First-principles data

r2SCAN+rVV10 predicts that a freestanding sheet of Sb3Se4 (space group R-3m) (1 layer) has an average DOS within approximately ±0.2 eV of the Fermi level of 0.379 states/eV per atom.